| crystal | space group | theory | result |
|---|---|---|---|
| HfNiCuIn | F-43m | r²SCAN | G-modulus 60.2 GPa; elastic modulus (E) 159 GPa; Poisson's coefficient ν 0.32; mass per unit volume 11.1 g cm⁻³; incompressibility K 150 GPa; AU 1.1 |
| Tl3InSb2Se6 | C2/m | r2SCAN+rVV10 | calculated Eg^dir (with SOC) 0.58 eV |